Crystal & Space group & Case & Method & Remark & Result \\
\hline
α-quartz SiO$_{2}$ & P3$_{2}$21 & copper dopant on a silicon site, charge -2, spin 1/2, about C2 symmetry, nucleus: O with 1 Si at 1.55 Å and 1 Cu at 1.87 Å, 1.87 Å from the atom with the most spin, mean of 2 alike & r2SCAN on HSE06 geometries & - & quadrupole coupling eQVzz/h of ¹⁷O -2.84 MHz; net spin on the atom (in its Voronoi cell) 0.062 electrons \\
monoclinic ZrO$_{2}$ & P2$_{1}$/c & zirconium self-interstitial, charge +3, spin 1/2, about C1 symmetry, nucleus: O with 4 Zr at 2.04 to 2.33 Å, 4.31 Å from the atom with the most spin & r2SCAN on HSE06 geometries & - & quadrupole coupling eQVzz/h of ¹⁷O 1.26 MHz; net spin on the atom (in its Voronoi cell) 0.025 electrons \\
InGaZnO$_{4}$ & P2/m & silicon dopant on a gallium site paired with interstitial fluorine, Ga and Zn ordered in rows, charge +1, spin 1/2, about C1 symmetry, nucleus: O with 1 Ga at 1.87 Å and 2 Zn at 1.96 to 2.05 Å, 2.25 Å from the atom with the most spin & r2SCAN on HSE06 geometries & a lower, rearranged state exists & quadrupole coupling eQVzz/h of ¹⁷O -4.17 MHz; net spin on the atom (in its Voronoi cell) 0.329 electrons \\
sapphire (Al$_{2}$O$_{3}$) & - & interstitial copper, charge 0, spin 1/2, about C1 symmetry, nucleus: O with 3 Al at 1.80 to 1.89 Å and 1 Cu at 2.03 Å, 2.45 Å from the atom with the most spin & PBEsol on HSE06 geometries & this charge is never the stable one; the sign means little, as η is near 1 & quadrupole coupling eQVzz/h of ¹⁷O -1.76 MHz \\
monoclinic HfO$_{2}$ & P2$_{1}$/c & titanium dopant on a hafnium site, charge +1, spin 1/2, about C1 symmetry, nucleus: O with 3 Hf at 2.05 to 2.12 Å, 2.73 Å from the atom with the most spin & r2SCAN on HSE06 geometries & - & quadrupole coupling eQVzz/h of ¹⁷O -0.55 MHz; net spin on the atom (in its Voronoi cell) 0.036 electrons \\